[r2SCAN] WNbSiN (Pmm2): E_form = -0.27 eV per atom
[LDA] WMoO₄ (Cmmm) (remark: doubtful: it includes the strain energy of another functional's geometry): E_form = -2.33 eV per atom